DFT results

When CrNbMoO6 (C2/c) is calculated with r2SCAN+U, the average Cr Bader charge is 1.87 e, the average Nb Bader charge is 2.85 e, the average Mo Bader charge is 2.45 e and the average O Bader charge is -1.19 e.
When β′-LiNiPO₄ is calculated with r2SCAN+U, the average Li Bader charge is 0.91 e, the average Ni Bader charge is 1.42 e, the average P Bader charge is 3.87 e and the average O Bader charge is -1.55 e.
We ran r2SCAN meta-GGA on Y₈NiGa₂ (C2/m) and found that its average Y Bader charge is 0.96 e, its average Ni Bader charge is -2.77 e and its average Ga Bader charge is -2.45 e.
When Bi5Se8 (F-43m) is calculated with r2SCAN+rVV10, the average Bi Bader charge is 1.14 e and the average Se Bader charge is -0.71 e.
When MgTi4Se8 (R-3m) is calculated with r2SCAN meta-GGA, the average Mg Bader charge is 1.69 e, the average Ti Bader charge is 1.68 e and the average Se Bader charge is -1.05 e.
We ran r2SCAN+U on K₂MnNb₆Cl₁₈ (R3̄) and found that its average K Bader charge is 0.90 e, its average Mn Bader charge is 1.49 e, its average Nb Bader charge is 1.39 e and its average Cl Bader charge is -0.65 e.
When Nd₂Pd₃Ge₅ (Ibam) is calculated with r2SCAN meta-GGA, the average Nd Bader charge is 1.58 e, the average Pd Bader charge is -0.75 e and the average Ge Bader charge is -0.19 e.
We ran r2SCAN meta-GGA on Heusler NdCu₂In and found that its average Nd Bader charge is 1.35 e, its average Cu Bader charge is -0.57 e and its average In Bader charge is -0.22 e.
We ran r2SCAN meta-GGA on PtAuZn₄ (C2/m) and found that its average Pt Bader charge is -1.11 e, its average Au Bader charge is -0.88 e and its average Zn Bader charge is 0.50 e.
We ran r2SCAN meta-GGA on MgCu₅Zn₇ (Imm2) and found that its average Mg Bader charge is 1.61 e, its average Cu Bader charge is -0.30 e and its average Zn Bader charge is -0.01 e.
When Fe₃Ni₄ (Immm) is calculated with r2SCAN meta-GGA, the average Fe Bader charge is 0.36 e and the average Ni Bader charge is -0.27 e.
We ran r2SCAN meta-GGA on ScTi₄N₆ (Cmcm) and found that its average Sc Bader charge is 1.92 e, its average Ti Bader charge is 2.01 e and its average N Bader charge is -1.66 e.
We ran r2SCAN meta-GGA on La₂PdAgZn₄ (Amm2) and found that its average La Bader charge is 1.40 e, its average Pd Bader charge is -1.03 e, its average Ag Bader charge is -0.79 e and its average Zn Bader charge is -0.25 e.
When BaPdGaGe₂ (I4̄m2) is calculated with r2SCAN meta-GGA, the average Ba Bader charge is 1.23 e, the average Pd Bader charge is -0.59 e, the average Ga Bader charge is 0.17 e and the average Ge Bader charge is -0.41 e.
When SrAg₂V₄O₁₂ (P4/nbm) is calculated with r2SCAN meta-GGA, the average Ag Bader charge is 0.81 e, the average Sr Bader charge is 1.70 e, the average V Bader charge is 2.25 e and the average O Bader charge is -1.03 e.
When TaNi₄Al₃ (R3̄m) is calculated with r2SCAN meta-GGA, the average Ta Bader charge is 1.16 e, the average Ni Bader charge is -1.60 e and the average Al Bader charge is 1.75 e.
We ran r2SCAN meta-GGA on Sr₂Mg₂Ga (C2/c) and found that its average Sr Bader charge is 1.20 e, its average Mg Bader charge is 0.21 e and its average Ga Bader charge is -2.83 e.
We ran r2SCAN meta-GGA on Sc₃Ni₃Ga (Cmcm) and found that its average Sc Bader charge is 1.48 e, its average Ni Bader charge is -1.30 e and its average Ga Bader charge is -0.53 e.
When YNiC (P4₂/mmc) is calculated with r2SCAN meta-GGA, the average Y Bader charge is 1.82 e, the average Ni Bader charge is -0.19 e and the average C Bader charge is -1.64 e.
When Mn₃SnCl₈ (R3̄m) is calculated with r2SCAN+U+rVV10, the average Mn Bader charge is 1.45 e, the average Sn Bader charge is 1.33 e and the average Cl Bader charge is -0.71 e.
We ran r2SCAN meta-GGA on Gd₂Ge₂O₇ (P1) and found that its average Gd Bader charge is 2.24 e, its average Ge Bader charge is 2.44 e and its average O Bader charge is -1.34 e.
We ran r2SCAN meta-GGA on YCuZrS₄ (Imma) and found that its average Y Bader charge is 2.00 e, its average Cu Bader charge is 0.63 e, its average Zr Bader charge is 2.17 e and its average S Bader charge is -1.20 e.
When LaRh₄Sn (F4̄3m) is calculated with r2SCAN meta-GGA, the average La Bader charge is 1.43 e, the average Rh Bader charge is -0.46 e and the average Sn Bader charge is 0.41 e.
We ran r2SCAN meta-GGA on AgAsS₂O₈ (R3̄) and found that its average Ag Bader charge is 0.81 e, its average As Bader charge is 1.94 e, its average S Bader charge is 4.04 e and its average O Bader charge is -1.35 e.